{"formula": "pyrite FeS2", "sg": "Pa-3", "case": "on the r2SCAN structure", "xc": "r2SCAN with independent particles and G0W0's gap", "remark": "at long wavelengths", "RI": 3.86, "refractive index anisotropy (Δn)": 0.000, "experiment": "refractive index = 2.5 (pyrite type, at 496 nm)"}
{"formula": "FeGa2Se4", "sg": "I-4", "xc": "HSE", "RI": 2.59}